First-principles data

Within r2SCAN+rVV10, Pb(NH3)2Br2 (C2/m) is found to have a stiffness matrix element C11 of 18.2 GPa, a stiffness matrix element C12 of 11.8 GPa, a stiffness matrix element C13 of 11.8 GPa, a stiffness matrix element C22 of 25.6 GPa, a stiffness matrix element C23 of 10.6 GPa and a stiffness matrix element C33 of 14.5 GPa.
Within r²SCAN, RhPd9Pt2 intermetallic (P4/mmm) is found to have a stiffness matrix element C11 of 251 GPa, a stiffness matrix element C12 of 177 GPa, a stiffness matrix element C13 of 172 GPa, a stiffness matrix element C33 of 251 GPa, a stiffness matrix element C44 of 91.1 GPa and a stiffness matrix element C66 of 96.2 GPa.
BaGaAlO4 (C2) was studied in r²SCAN, where its stiffness matrix element C44 equals 50.1 GPa, its stiffness matrix element C55 equals 47.9 GPa, its stiffness matrix element C66 equals 31.8 GPa, its stiffness matrix element C15 equals 15.5 GPa, its stiffness matrix element C25 equals -2.8 GPa and its stiffness matrix element C35 equals 6.2 GPa.
the niobium palladium telluride Nb2PdTe4 (C2/m) was studied in r²SCAN, where its stiffness matrix element C46 equals -2.2 GPa.
scheelite-type potassium perrhenate was studied in r²SCAN, where its stiffness matrix element C11 equals 40.5 GPa, its stiffness matrix element C12 equals 18.5 GPa, its stiffness matrix element C13 equals 17.4 GPa, its stiffness matrix element C33 equals 41.1 GPa, its stiffness matrix element C44 equals 15.6 GPa and its stiffness matrix element C66 equals 16.4 GPa.
C4H8Br2CdO4Pb2 (P-1) was studied in r2SCAN+rVV10, where its stiffness matrix element C44 equals 8.7 GPa, its stiffness matrix element C55 equals 7.8 GPa, its stiffness matrix element C66 equals 4.7 GPa, its stiffness matrix element C14 equals 1.5 GPa, its stiffness matrix element C15 equals -2.2 GPa and its stiffness matrix element C16 equals 1.8 GPa.
La6SiSe2S3 (C2/m) was studied in r2SCAN+rVV10, where its stiffness matrix element C44 equals 79.3 GPa, its stiffness matrix element C55 equals 33.6 GPa, its stiffness matrix element C66 equals 29.0 GPa, its stiffness matrix element C15 equals 23.5 GPa, its stiffness matrix element C25 equals -12.0 GPa and its stiffness matrix element C35 equals -10.5 GPa.
the lanthanum hafnium oxide La4Hf3O12 (P-1) was studied in r²SCAN, where its stiffness matrix element C24 equals 1.4 GPa, its stiffness matrix element C25 equals 0.3 GPa, its stiffness matrix element C26 equals -9.2 GPa, its stiffness matrix element C34 equals 6.6 GPa, its stiffness matrix element C35 equals 17.4 GPa and its stiffness matrix element C36 equals -8.3 GPa.
Within r²SCAN, Ca5Pt2 intermetallic (C2/c) is found to have a stiffness matrix element C44 of 25.6 GPa, a stiffness matrix element C55 of 24.9 GPa, a stiffness matrix element C66 of 14.5 GPa, a stiffness matrix element C15 of 0.7 GPa, a stiffness matrix element C25 of -3.1 GPa and a stiffness matrix element C35 of -2.6 GPa.
AgZrO(PO4) (C2/c) was studied in r²SCAN, where its stiffness matrix element C44 equals 7.4 GPa, its stiffness matrix element C55 equals 78.4 GPa, its stiffness matrix element C66 equals 33.9 GPa, its stiffness matrix element C15 equals 27.3 GPa, its stiffness matrix element C25 equals -0.9 GPa and its stiffness matrix element C35 equals -25.1 GPa.
Within r2SCAN+rVV10, Sr(OH)2·H2O (Pmc2_1) is found to have a stiffness matrix element C44 of 15.5 GPa, a stiffness matrix element C55 of 27.0 GPa and a stiffness matrix element C66 of 29.9 GPa.
Within r²SCAN, ZnSnAsP (Cc) is found to have a stiffness matrix element C44 of 51.8 GPa, a stiffness matrix element C55 of 51.9 GPa, a stiffness matrix element C66 of 26.1 GPa, a stiffness matrix element C15 of 0.1 GPa, a stiffness matrix element C25 of 0.2 GPa and a stiffness matrix element C35 of 0.2 GPa.
Sr3Pt2Cu4 intermetallic (C2/m) was studied in r²SCAN, where its stiffness matrix element C46 equals 1.5 GPa.
Within r²SCAN, Al2Ge2O7 (P2_1/c) is found to have a stiffness matrix element C44 of 70.7 GPa, a stiffness matrix element C55 of 77.6 GPa, a stiffness matrix element C66 of 66.3 GPa, a stiffness matrix element C15 of 35.3 GPa, a stiffness matrix element C25 of 16.3 GPa and a stiffness matrix element C35 of 10.9 GPa.
Within r²SCAN, MnPd4Ag3 intermetallic (I4/mmm) is found to have a stiffness matrix element C11 of 177 GPa, a stiffness matrix element C12 of 98.2 GPa, a stiffness matrix element C13 of 133 GPa, a stiffness matrix element C33 of 162 GPa, a stiffness matrix element C44 of 77.8 GPa and a stiffness matrix element C66 of 45.7 GPa.
Cu2CdSiSe3S (Cm) was studied in r²SCAN, where its stiffness matrix element C46 equals -0.6 GPa.
strontium sulfite (SrSO3) (P2_1/m) was studied in r²SCAN, where its stiffness matrix element C44 equals 25.0 GPa, its stiffness matrix element C55 equals 33.3 GPa, its stiffness matrix element C66 equals 42.6 GPa, its stiffness matrix element C15 equals 10.3 GPa, its stiffness matrix element C25 equals 1.7 GPa and its stiffness matrix element C35 equals 17.6 GPa.
the rubidium zinc beryllium fluoride RbZnBe3F9 (P-6c2) was studied in r²SCAN, where its stiffness matrix element C11 equals 85.0 GPa, its stiffness matrix element C12 equals 35.2 GPa, its stiffness matrix element C13 equals 38.8 GPa, its stiffness matrix element C33 equals 83.7 GPa and its stiffness matrix element C44 equals 23.1 GPa.
Within r2SCAN+U, Mg5MnO6 (C2/m) is found to have a stiffness matrix element C11 of 335 GPa, a stiffness matrix element C12 of 87.8 GPa, a stiffness matrix element C13 of 72.9 GPa, a stiffness matrix element C22 of 336 GPa, a stiffness matrix element C23 of 72.2 GPa and a stiffness matrix element C33 of 350 GPa.
the gadolinium aluminum chromium sulfide Gd3AlCrS7 (P1) was studied in r²SCAN, where its stiffness matrix element C45 equals 0.8 GPa, its stiffness matrix element C46 equals 1.7 GPa and its stiffness matrix element C56 equals 3.1 GPa.
Within r²SCAN, Pd6Cu5In intermetallic (Cmmm) is found to have a stiffness matrix element C11 of 270 GPa, a stiffness matrix element C12 of 76.8 GPa, a stiffness matrix element C13 of 153 GPa, a stiffness matrix element C22 of 270 GPa, a stiffness matrix element C23 of 152 GPa and a stiffness matrix element C33 of 194 GPa.
Within r²SCAN, YMnCoP2 (I-4m2) is found to have a stiffness matrix element C11 of 351 GPa, a stiffness matrix element C12 of 106 GPa, a stiffness matrix element C13 of 89.3 GPa, a stiffness matrix element C33 of 176 GPa, a stiffness matrix element C44 of 122 GPa and a stiffness matrix element C66 of 148 GPa.
Within r²SCAN, Y5Ru2Bi (I4/mcm) is found to have a stiffness matrix element C11 of 99.2 GPa, a stiffness matrix element C12 of 52.4 GPa, a stiffness matrix element C13 of 46.6 GPa, a stiffness matrix element C33 of 64.3 GPa, a stiffness matrix element C44 of 26.2 GPa and a stiffness matrix element C66 of 27.3 GPa.
the barium cobalt chloride Ba2CoCl6 (P2_1/c) was studied in r2SCAN+U+rVV10, where its stiffness matrix element C46 equals 1.2 GPa.